Computed values

We ran HSE06-D3(BJ)//r2SCAN+rVV10 with a ωB97M-V cluster correction on the etch step (*N)Si(OH)3 + H2O(g) → *NH + Si(OH)4(g) (H2O breaking the last Si-N back bond; once the site has reacted with 2 H2O; the site also has a dative bond to *NH2) on β-Si<sub>3</sub>N<sub>4</sub>(10-10) surface with 4.5 NH<sub>2</sub> groups and 4.5 NH groups per nm² (1.32 nm² surface cell) (remark: r2SCAN+rVV10 missed its lab check on barriers; a barrierless path may exist; a higher saddle may lie on the way; a lower path may exist) and found that its activation energy E<sub>a</sub> with respect to the adsorbed reactant state is 1.25 eV, its transition state energy E<sub>TS</sub> referenced to the free reactants is 0.57 eV, its E(TS) − E(adsorbed products) is 2.11 eV and its effective activation energy E<sub>a</sub>,eff (largest rise from any state to any subsequent state, desorption included) is 1.42 eV.
We ran a mean-field microkinetic model on optB88-vdW//rev-vdW-DF2 (worse than guessing on published processes) on three-step thermal ALD of Ir on the Ir(111) surface with sequential Ir(CH<sub>2</sub>CHCH<sub>2</sub>)(CO)<sub>3</sub>, O<sub>2</sub> and H<sub>2</sub> exposures (doses: 10 Pa for 2 s then 100 Pa for 10 s then 100 Pa for 10 s, with 5 s purges) (remark: this model missed its lab check; the model has no sink for the precursor's carbon, so any that stays limits growth; no sign that the precursor is stable; the window has gaps; near this end, growth that counts as self-limited may still rise with the dose) and found that its maximum deposition temperature within the ALD window, scanned from 50 to 400 °C is 250 °C.
We ran r2SCAN with HSE06 band edges + a hydrogenic model with r2SCAN's band mass on Se replacing P in cubic Al<sub>3</sub>InP<sub>4</sub> (space group P-43m) (ordered alloy) (remark: the host's gap may be too narrow; this method missed its lab check) and found that its transition level ε(0/+) measured from the VBM is 2.32 eV and its donor ionization energy (0/+) is 0.08 eV.
We ran LAK on r2SCAN geometries on an O atom (neighbours In at 2.06 Å (which has 5 O), In at 2.10 Å (5 O), In at 2.17 Å (5 O); 2.94 Å from the defect) at interstitial H (charge -1; as H on metal; nearest metals In at 1.8 Å, In at 2.0 Å, Ga at 3.1 Å, Ga at 3.5 Å and Ga at 3.7 Å) in amorphous InGaO_x (In/Ga = 1/1) (remark: such values missed their lab check; a learned potential made the glass; usually not the lowest form at this charge) and found that its C_Q (e²qQ/h) of ¹⁷O is 3.53 MHz and its EFG asymmetry parameter η is 0.65.
When the reaction Ta((CH3)3CN)(HN(CH3)2)N* → Ta((CH3)3CN)N* + HN(CH3)2* on N-terminated ε-TaN(10-11) is calculated with r2SCAN+rVV10//rev-vdW-DF2 (remark: this method puts whole depositions too far uphill), the energy change of the surface reaction, each species adsorbed on its own is 0.02 eV.
We ran rev-vdW-DF2 on the H<sub>2</sub>* → 2H* step on Ru(10-15) precovered with 2,4-dimethylpentadienyl (dmpd) at 1.8 per nm² (1.69 nm² cell, dmpd: 2,4-dimethylpentadienyl) (remark: this method missed its lab check on clean surfaces' barriers; any barrier to entering the layer is left out) and found that its transition-state energy relative to the gas-phase reactant is -0.54 eV.
When Sb diffusion via vacancies in hexagonal niobium(III) nitride (NbN) (space group P-6m2) (occupying the N lattice site, associated with a missing N atom) is calculated with optB86b-vdW on r2SCAN geometries (remark: the same calculation in r2SCAN missed its lab check; a structure wasn't relaxed in its final electronic state), the diffusion activation energy at constant vacancy concentration is 3.47 eV.
When Ru replacing Sn in cassiterite (tin(IV) oxide) (total magnetic moment 3 μB for q = +1 and 2 μB for q = 0) is calculated with HSE06, the transition level ε(0/+) measured from the VBM is 1.36 eV and the donor ionization energy (0/+) is 1.50 eV.
When a pair made of B replacing C and vanadium replacing Si in 4H-carborundum (S = 1/2 defect in 4H, Q = -1, occupying C_k and Si_k, ~Cs symmetry) is calculated with DD-PBE0 on HSE06 geometries (remark: a mean over unlike nuclei or directions; sensitive to the k-mesh), the N↑ − N↓ summed over all B atoms is -0.03 electrons, the N↑ − N↓ summed over all C atoms is -0.01 electrons, the N↑ − N↓ summed over all Si atoms is 0.07 electrons and the N↑ − N↓ summed over all V atoms is 0.96 electrons.
We ran r2SCAN ΔSCF on r2SCAN+rVV10 geometries on an F atom (in F5Mo; bonded to Mo, and to In of the surface; F-Mo 2.08 Å, F-surface In 2.12 Å) of reacted MoF6 (split into F5MoO (with O from the slab, on In) and F (on In)) on fluorinated bixbyite In<sub>2</sub>O<sub>3</sub>(111) surface (3.4 bridging F/nm²) (areal coverage of 0.56 per square nanometer) (remark: its lab check passed, but had no case like this; other products may be lower) and found that its F 1s BE (vs. E<sub>vac</sub> of the adsorbate-free surface, one-point calibration to experiment) is 690.38 eV.
We ran RPBE//rev-vdW-DF2 on the elementary step Al(CH<sub>3</sub>)<sub>3</sub>* → Al(CH<sub>3</sub>)<sub>2</sub>* + CH<sub>3</sub>* on IrAl(110) (Al/Ir termination) precovered with 7.8 Cl per nm² (surface cell area 1.02 nm²) (remark: the layer rearranges into a higher form than its reference, and a lower one may exist; it may split as it lands; only an estimate, as no saddle converged; the reactant is unbound in this method, so this means little) and found that its reaction barrier measured from the adsorbed reactant is 0.24 eV.
We ran r2SCAN with HSE06 band edges on Ce replacing Ga in monoclinic Al<sub>7</sub>GaN<sub>8</sub> (space group Cm) (ordered alloy) (remark: less sure for a partly filled d or f shell; the host's gap may be too narrow; not checked against measurements) and found that its transition level ε(0/+) measured from the VBM is 2.92 eV and its donor ionization energy (0/+) is 2.31 eV.